Calculated properties

ordered In<sub>0.5</sub>Al<sub>0.5</sub>P [P-4m2, No. 115], indium-site ruthenium (Ru<sub>In</sub>); HSE06; r<sub>min</sub>(Ru–P), charge state q = +1: 2.29 angstrom; Ru off-site displacement, q = +1: 0.02 angstrom; r<sub>min</sub>(Ru–P), charge state q = 0: 2.31 angstrom; Ru off-site displacement, q = 0: 0.02 angstrom; r<sub>min</sub>(Ru–P), charge state q = -1: 2.31 angstrom; Ru off-site displacement, q = -1: 0.01 angstrom